DFT results

Q: What does r²SCAN linear response, mean field give for Sr₂FeRhO₆ [P4/mmm, No. 123] (transition: Curie)?
A: The mean-field Curie temperature from linear-response theory is 891 K.

Task: estimate the LDA linear response, mean field result for YFe₂Br [P-3m1, No. 164] (transition: Curie).
Answer: mean-field Curie temperature from linear-response theory 914 K

Task: estimate the PBE linear response, mean field result for Fe3Co3Si2 [P-4m2] (transition: Curie).
Answer: mean-field Curie temperature from linear-response theory 1679 K

Task: estimate the r²SCAN linear response, mean field result for inverse spinel NiFe2O4 [Imma] (transition: Curie).
Answer: mean-field Curie temperature from linear-response theory 1096 K

Q: What does PBE linear response, mean field give for MnRuAl [Cmmm, No. 65] (transition: Curie)?
A: The mean-field Curie temperature from linear-response theory is 680 K.

Task: estimate the r²SCAN linear response result for KMnCrSe2 [I-4m2] (transition: Curie).
Answer: mean-field Curie temperature from linear-response theory 1506 K, paramagnetic Curie temperature θ_p from linear-response theory -2391 K and magnon bandwidth from linear-response theory 186 meV

Q: What does the spins' linear response (PBE+U, then mean field) give for GdCo₅ [P6/mmm, No. 191] (transition: Curie)?
A: The mean-field Curie temperature from linear-response theory is 1529 K and the paramagnetic Curie temperature θ_p from linear-response theory is 99 K.

Q: What does r²SCAN linear response give for Fe2AlB2 [Cmmm] (transition: Curie)?
A: The mean-field Curie temperature from linear-response theory is 891 K, the paramagnetic Curie temperature θ_p from linear-response theory is 891 K and the magnon bandwidth from linear-response theory is 791 meV.

Task: estimate the r²SCAN linear response, mean field result for Zn2Ni3Co2Se7 [C2] (transition: Curie).
Answer: mean-field Curie temperature from linear-response theory 420 K

Q: What does r²SCAN linear response, mean field give for NiMnS₂ [P-3m1, No. 164] (transition: Curie)?
A: The mean-field Curie temperature from linear-response theory is 704 K.

Q: What does r²SCAN linear response, mean field give for Mn₃Se₄ [C2/m, No. 12] (transition: Curie)?
A: The mean-field Curie temperature from linear-response theory is 688 K.

Q: What does r²SCAN linear response, mean field give for La₂CuRhO₆ [R-3, No. 148] (transition: Curie)?
A: The mean-field Curie temperature from linear-response theory is 437 K.